Simulation summary

We ran rev-vdW-DF2 on the reaction Ti(CH3CH(CH3)O)2(NH2)* + H* → Ti(CH3CH(CH3)O)(NH2)* + CH3CH(CH3)OH* on N/Ti-terminated TiN(100) (remark: the saddle is only one stage's, and another may be higher; DFT didn't follow the whole path) and found that its breaking Ti-O bond distance at the TS is 3.25 Å, its forming O-H bond distance at the TS is 0.98 Å, its magnitude of the TS imaginary frequency with the slab atoms held fixed is 49 cm⁻¹, its net Bader charge on the adsorbate in the activated complex is -0.12 e and its ΔZPE‡ (forward) is 0.13 eV.
When the surface reaction Ti(CH<sub>3</sub>CH(CH<sub>3</sub>)O)3(ads) → Ti(CH<sub>3</sub>CH(CH<sub>3</sub>)O)2(ads) + CH<sub>3</sub>CH(CH<sub>3</sub>)O(ads) on Al<sub>3</sub>Ti(110) with Al termination is calculated with rev-vdW-DF2, the breaking Ti-O bond distance at the TS is 2.87 Å, the magnitude of the TS imaginary frequency with the slab atoms held fixed is 179 cm⁻¹, the net Bader charge on the adsorbate in the activated complex is -1.44 e and the ΔZPE‡ (forward) is -0.03 eV.